Calculated properties

formula & space group & case & method & result & measured \\
\hline
Li$_2$WF$_6$ & P$\bar{3}$1m & P$\bar{3}$1m ordering, 33% unlike pairs & DFT-r2SCAN & density 5.376 g/cm³; mean distance to the nearest neighbour 2.001 Å; lattice constant a 5.742 Å; lattice constant c 6.744 Å & - \\
NaGaTe2 & P-4m2 & - & DFT-r2SCAN & density 4.224 g/cm³; mean distance to the nearest neighbour 2.749 Å; lattice constant a 4.290 Å; lattice constant c 7.431 Å; mean distance from the Na site to its 4 nearest neighbours 3.043 Å & - \\
Mn5Zn & Cmmm & - & DFT-PBEsol & density 8.515 g/cm³; mean distance to the nearest neighbour 2.362 Å; lattice constant a 3.825 Å; lattice constant b 9.068 Å; lattice constant c 3.824 Å; mean distance from the Zn site to its 14 nearest neighbours 2.622 Å & - \\
Pt$_5$NiPdSi$_2$ & I$\bar{4}$m2 & - & DFT-r2SCAN & density 13.93 g/cm³; mean distance to the nearest neighbour 2.430 Å; lattice constant a 3.888 Å; lattice constant c 18.87 Å; mean distance from the Pd site to its 8 nearest neighbours 2.713 Å & - \\
CaRhBr$_6$ & R$\bar{3}$ & - & DFT-r2SCAN & density 4.546 g/cm³; mean distance to the nearest neighbour 2.539 Å; lattice constant a 6.634 Å; lattice constant c 17.90 Å; mean distance from the Br site to its first shell of neighbours 2.484 Å & - \\
TaNbZr2Se6Te2 & P3m1 & - & r2SCAN+rVV10 & density 6.558 g/cm³; mean distance to the nearest neighbour 2.678 Å; lattice constant a 3.688 Å; lattice constant c 50.97 Å; mean distance from the Zr site to its 6 nearest neighbours 2.674 Å & - \\
TaPd$_3$ & Pmmn & - & DFT-r2SCAN & density 13.65 g/cm³; mean distance to the nearest neighbour 2.744 Å; lattice constant a 4.562 Å; lattice constant b 5.491 Å; lattice constant c 4.860 Å; mean distance from the Pd site to its 12 nearest neighbours 2.783 Å & - \\
Ruddlesden-Popper Sr$_2$TiO$_4$ & - & - & DFT-PBEsol & density 5.069 g/cm³; mean distance to the nearest neighbour 2.100 Å; lattice constant a 3.876 Å; lattice constant c 12.52 Å; mean distance from the Ti site to its 6 nearest neighbours 1.953 Å & density 4.7 g/cm³, a = 3.88, c = 12.6 Å (K2NiF4 type, X-ray diffraction) \\
Zr$_2$Au$_4$Mg$_3$ & P$\bar{3}$m1 & - & DFT-r2SCAN & density 10.07 g/cm³; mean distance to the nearest neighbour 2.811 Å; lattice constant a 4.663 Å; lattice constant c 9.135 Å; mean distance from the Mg site to its first shell of neighbours 3.052 Å & - \\
Sc4Ru3Pd & I41/amd & - & DFT-r2SCAN & density 7.347 g/cm³; mean distance to the nearest neighbour 2.766 Å; lattice constant a 6.440 Å; lattice constant c 12.85 Å & - \\
ZrPdCuIn & P4/nmm & - & DFT-r2SCAN & density 9.137 g/cm³; mean distance to the nearest neighbour 2.790 Å & - \\
ScRu$_2$ & Fd$\bar{3}$m & - & DFT-PBEsol & density 8.626 g/cm³; mean distance to the nearest neighbour 2.709 Å; lattice constant a 7.246 Å; mean distance from the Ru site to its 6 nearest neighbours 2.562 Å & - \\
Al$_2$GaP$_2$As & Imm2 & - & DFT-r2SCAN & density 3.404 g/cm³; mean distance to the nearest neighbour 2.387 Å; lattice constant a 3.915 Å; lattice constant b 3.915 Å; lattice constant c 16.59 Å; mean distance from the Al site to its 4 nearest neighbours 2.391 Å & - \\
PtCuGaIn & F-43m & - & DFT-r2SCAN & density 11.64 g/cm³; mean distance to the nearest neighbour 2.738 Å; lattice constant a 6.323 Å; mean distance from the In site to its 8 nearest neighbours 2.738 Å & - \\
Cr$_2$BiTe$_6$ & P$\bar{3}$1m & ferromagnetic (11$\bar{2}$0) sheets with alternating magnetization & DFT-PBEsol & density 7.263 g/cm³; mean distance to the nearest neighbour 2.724 Å & - \\
Ag$_3$PO$_4$ & Pnma & - & DFT-r2SCAN & density 6.235 g/cm³; mean distance to the nearest neighbour 1.834 Å; lattice constant a 12.21 Å; lattice constant b 6.629 Å; lattice constant c 5.507 Å; mean distance from the Ag site to its 4 nearest neighbours 2.374 Å & Ag3PO4 (P-43n): density 6.37 g/cm³ \\
Au$_3$NbTe$_4$ & P$\bar{4}$2m & - & DFT-r2SCAN & density 8.594 g/cm³; mean distance to the nearest neighbour 2.720 Å & - \\
CeTi2B2 & I4/mmm & - & DFT-r2SCAN & density 5.936 g/cm³; mean distance to the nearest neighbour 2.277 Å; lattice constant a 3.793 Å; lattice constant c 10.01 Å; mean distance from the Ce site to its 16 nearest neighbours 2.984 Å & - \\
TaC & P-62m & - & DFT-r2SCAN & density 13.17 g/cm³; mean distance to the nearest neighbour 2.164 Å; lattice constant a 5.300 Å; lattice constant c 3.001 Å; mean distance from the C site to its 5 nearest neighbours 2.190 Å & TaC (cubic, Fm-3m): density 14.5 g/cm³ (293 K) \\
Li$_2$PtH$_6$ & Fm$\bar{3}$m & +1% axial strain in the [110] direction & DFT-HSE06 & density 4.800 g/cm³; mean distance to the nearest neighbour 1.790 Å; shortest distance from H to its first shell of neighbours 1.630 Å; longest distance from H to its first shell of neighbours 1.630 Å; mean transverse strain -0.187 % & - \\
CO & F$\bar{4}$3m & - & rev-vdW-DF2 & density 2.267 g/cm³; mean distance to the nearest neighbour 1.882 Å; lattice constant a 4.346 Å; shortest distance from C to another atom 1.882 Å & CO (solid): density 929 kg/m³ (65 K) \\
MgSn$_2$ZnTe$_4$ & P2/m & - & DFT-r2SCAN & density 6.078 g/cm³; mean distance to the nearest neighbour 3.003 Å; lattice constant a 7.497 Å; lattice constant b 4.313 Å; lattice constant c 7.509 Å; β of the conventional cell 109.5 ° & - \\
LuZn$_4$ & I4/mmm & - & DFT-r2SCAN & density 8.767 g/cm³; mean distance to the nearest neighbour 2.498 Å; lattice constant a 6.090 Å; lattice constant c 4.458 Å; mean distance from the Zn site to its 12 nearest neighbours 2.904 Å & - \\
PtAl$_4$Sn & P4/mmm & - & DFT-r2SCAN & density 5.916 g/cm³; mean distance to the nearest neighbour 2.590 Å; lattice constant a 4.254 Å; lattice constant c 6.542 Å; mean distance from the Sn site to its 8 nearest neighbours 2.840 Å & - \\
LuScH4F2 & I4/mmm & - & DFT-HSE06 & density 3.253 g/cm³; mean distance to the nearest neighbour 1.979 Å; lattice constant a 5.674 Å; lattice constant c 8.308 Å; mean distance from the Sc site to its 6 nearest neighbours 1.970 Å & - \\
AgGaClBr$_3$ & P1 & - & DFT-PBEsol & density 4.013 g/cm³; mean distance to the nearest neighbour 2.337 Å; lattice constant a 5.914 Å; lattice constant b 6.003 Å; lattice constant c 6.717 Å; mean distance from the Ag site to its 4 nearest neighbours 2.630 Å & - \\
ordered Fe$_3$Si$_{0.5}$Ge$_{0.5}$ & P4/mmm & ferromagnetic (100) sheets with alternating magnetization & DFT-PBEsol & density 8.404 g/cm³; mean distance to the nearest neighbour 2.398 Å & - \\
LaZrO$_2$ & R$\bar{3}$m & - & DFT-r2SCAN & density 7.642 g/cm³; mean distance to the nearest neighbour 2.346 Å; lattice constant a 3.399 Å; lattice constant c 17.08 Å; mean distance from the O site to its 3 nearest neighbours 2.254 Å & - \\
Nb$_3$SnO$_6$ & P6$_3$22 & - & DFT-r2SCAN & density 5.807 g/cm³; mean distance to the nearest neighbour 2.137 Å; lattice constant a 5.093 Å; lattice constant c 12.56 Å; mean distance from the O site to its 3 nearest neighbours 2.107 Å & - \\
Mg$_6$MnO$_8$ & Fm$\bar{3}$m & -0.5% axial strain in the [001] direction & DFT-PBEsol & density 3.740 g/cm³; mean distance to the nearest neighbour 2.003 Å; shortest distance from O to its first shell of neighbours 1.909 Å; longest distance from O to its first shell of neighbours 2.102 Å; mean transverse strain 0.119 % & - \\
FrCsPtH$_2$ & P4/nmm & - & DFT-HSE06 & density 6.612 g/cm³; mean distance to the nearest neighbour 2.281 Å; lattice constant a 4.530 Å; lattice constant c 13.53 Å & - \\
BaPb & P$\bar{1}$ & - & DFT-r2SCAN & density 7.463 g/cm³; mean distance to the nearest neighbour 3.404 Å; lattice constant a 6.389 Å; lattice constant b 7.383 Å; lattice constant c 7.387 Å; mean distance from the Pb site to its 2 nearest neighbours 3.268 Å & - \\